DFT results

Ru(0001)/AlF$_3$(10$\bar{1}$0) was studied in r²SCAN+rVV10 with HSE06 band edges, where its n-type Schottky barrier height equals 2.68 eV. Within r²SCAN+rVV10 with HSE06 band edges, the Ti(11$\bar{2}$0)–phosphorene monolayer interface (remark: the sheet didn't stay whole; this method failed a lab check: a barrier's change between two contacts, against spectra) is found to have an n-type Schottky barrier height of 1.40 eV and a p-type Schottky barrier height of 0.113 eV. the a-Al$_2$O$_3$–Pb interface was studied in r²SCAN with HSE06 band edges (remark: a learned potential made the glass; doubtful), where its p-type Schottky barrier height equals 4.21 eV. Within r²SCAN+rVV10, a film of fcc Cu(110) on tetragonal CuAlS$_2$(110) is found to have a shortest film–substrate distance of 2.26 angstrom and an interface dipole of -0.609 eV.